NiCu7 (Fm-3m) was studied in r2SCAN meta-GGA, where its intermediate principal plasma energy normalized to the largest equals 1, its flat-surface solar absorptance equals 25 %, its visible light transmission (VLT) at 10 nm film thickness equals 30 %, its −Re(ε)/Im(ε) at a wavelength of 633 nm equals 0.96, its spectral reflectance at 633 nm equals 72 % and its 633 nm reflectivity contrast between light polarizations equals 0 points. Pt2NiGe (Fmmm) was studied in linear response in r2SCAN, where its electron-phonon coupling constant λ equals 0.11.